CrIr3 intermetallic (Pm-3m), Ti_{Cr}, 1 out of 8 by PBEsol -> density of states within about 0.4 eV of the Fermi energy 0.756 states/eV per atom, spin polarisation near the Fermi level 33.97 %, total magnetic moment per cell 7.693 μ_B, highest spin magnetic moment among all atomic sites 1.663 μ_B
ordered Cd0.25Hg0.75S (Amm2) by r²SCAN -> mean separation ⟨d⟩ between cadmium and its 4 closest neighbors 2.556 angstrom
CaPd2In7 (I4/mmm), (100) surface, 4.6 Å film by PBEsol -> density of states within about 0.2 eV of the Fermi energy 0.699 states/eV per atom
BaPd2InAl (P4/nmm) by PBEsol -> incompressibility 75 GPa
Mg2Au4CuSn (R-3m), (10-10) surface, 5.3 Å film by vdW-DF2 -> work function Φ 4.77 eV
AgGaP2Se5S (P1) by HSE06+D3 -> computed E_g 1.63 eV
Ba3NF3 (P2_1/m), Se_{N}, 1 out of 4 by r²SCAN+D3(BJ) -> ΔE_sub -1.75 eV
CuHg2GaSe4 (I-42m), Na substituting for Hg, 1 in 8 by HSE06 -> computed largest E_g near the Fermi energy 0.634 eV, computed energy separation between the highest filled and lowest empty states 0.000 eV
Ti4AuZn intermetallic (P4/mmm), (110) face, 8.5 Å thick film by PET-OMat-S (machine-learned potential) -> surface energy γ 1.76 J m⁻²
ordered Mg0.5Cd0.25Zn0.25Te (I-42m) by r²SCAN -> unit-cell edge length a 6.407 angstrom, length of lattice vector c 25.54 angstrom
Sr2Rh3Sb4 (Fmmm) by PBEsol -> θ_D^el 253.5 K
zinc-blende AlP (F-43m), Te_{Al}, 6.25% Te-doped by r²SCAN (remark: doubtful: the moment doesn't fit the electron count, so bands are partly filled on this k-mesh) -> total magnetic moment per cell 0.556 μ_B, highest spin magnetic moment among all atomic sites 0.112 μ_B
Au4Ag7 (P-6m2) by optB86b-vdW -> density of states within about 0.4 eV of the Fermi energy 0.288 states/eV per atom
ordered Sn0.5Si0.5O2 (P6_3mc) by HSE06 -> volumetric mass density 2.642 g/cm³, avg. NN distance r_NN 1.655 angstrom, unit-cell edge length a 5.726 angstrom, length of lattice vector c 9.335 angstrom, mean separation ⟨d⟩ between silicon and its 4 closest neighbors 1.607 angstrom, mean separation ⟨d⟩ between tin and its 4 closest neighbors 1.898 angstrom
SrAu2Al2 intermetallic (I4/mmm) by r²SCAN -> computed E_g 0.00 eV
ScIn2N3 (scandium indium nitride) (Immm) by r²SCAN+rVV10+SOC -> volume per atom 12.1 Å³/atom